Computed values

Crystal  Symmetry  Functional  Result
SnPaAc2N5  Cmc21  r²SCAN  protactinium 5f occupation number per atom 1.6; band center ε_5f − E_VBM of occupied Pa states -1.15 eV; tin 5s occupation number per atom 0.9; band center ε_5s − E_VBM of occupied Sn states -7.94 eV; tin 5p occupation number per atom 1.2; band center ε_5p − E_VBM of occupied Sn states -3.35 eV
PaLa2Rb3Se6  C2/m  r²SCAN+rVV10  density of states at the Fermi level 0.49 per eV per atom
CoGdC2  Amm2  r²SCAN  ρλ product along the least favorable axis 37.5 ×10⁻¹⁶ Ω m²; spin polarization of the current 55 %
SnSb  I4mm  r²SCAN+rVV10  mean Bader charge on tin atoms 0.35 e; mean Bader charge on antimony atoms -0.35 e